r²SCAN predicts that AgPdCa4 (No. 124) has an Im ε_inter at ħω = 3 eV of 2.9 and an Im ε_inter at ħω = 5 eV of 3.1. r²SCAN gives Sr2Cu4InSn3 (P-4m2) an Im ε_inter at ħω = 0.5 eV of 47, an Im ε_inter at ħω = 0.75 eV of 31, an Im ε_inter at ħω = 1 eV of 19, an Im ε_inter at ħω = 1.25 eV of 18, an Im ε_inter at ħω = 1.5 eV of 16 and an Im ε_inter at ħω = 2 eV of 12. r²SCAN gives Hf2PtCu (P21/m) an Im ε_inter at ħω = 3 eV of 9.1 and an Im ε_inter at ħω = 5 eV of 10. r²SCAN gives Rh2Y5Te (No. 140) an Im ε_inter at ħω = 0.5 eV of 51, an Im ε_inter at ħω = 0.75 eV of 47, an Im ε_inter at ħω = 1 eV of 34, an Im ε_inter at ħω = 1.25 eV of 23, an Im ε_inter at ħω = 1.5 eV of 22 and an Im ε_inter at ħω = 2 eV of 15. r²SCAN predicts that IrTeSe2 (No. 1) has an Im ε_inter at ħω = 0.5 eV of 0.00, an Im ε_inter at ħω = 0.75 eV of 0.21, an Im ε_inter at ħω = 1 eV of 4.9, an Im ε_inter at ħω = 1.25 eV of 8.3, an Im ε_inter at ħω = 1.5 eV of 10 and an Im ε_inter at ħω = 2 eV of 15. r²SCAN predicts that Ga2Ni6Zr3 (No. 229) has an Im ε_inter at ħω = 3 eV of 12 and an Im ε_inter at ħω = 5 eV of 7.7. r²SCAN gives Pd3Ga7 (Im-3m) an Im ε_inter at ħω = 0.5 eV of 38, an Im ε_inter at ħω = 0.75 eV of 36, an Im ε_inter at ħω = 1 eV of 31, an Im ε_inter at ħω = 1.25 eV of 42, an Im ε_inter at ħω = 1.5 eV of 35 and an Im ε_inter at ħω = 2 eV of 28. r²SCAN gives Gd (gadolinium) (No. 166) an Im ε_inter at ħω = 3 eV of 11 and an Im ε_inter at ħω = 5 eV of 4.4.